crystal	space group	case	functional	result
cubic AlAs	Fm3̄m, cubic	in the unit cell of AlP	DFT-PBEsol	mean distance to the closest neighbouring atom 2.517 Å; As-site bond length averaged over the 6 nearest neighbours 2.517 Å
monoclinic HfSi₃O₈	C2, monoclinic	+1.6% [001] uniaxial strain	PET-OMAD-S (machine-learned potential)	atomic volume 18 Å3/atom
orthorhombic NaLaSn₂O₆	Imm2, orthorhombic	P = 12 GPa	MACE-MPA-0 (machine-learned potential)	relative enthalpy ΔH vs. the P4/mmm polymorph -60.06 meV atom⁻¹
Ga5AlN6	P3m1	-0.5% biaxial strain in the (0001) plane	GFN1-xTB (tight binding)	strain energy per atom 0.429 meV atom⁻¹; avg. in-plane stress (+ = tension) -1.089 GPa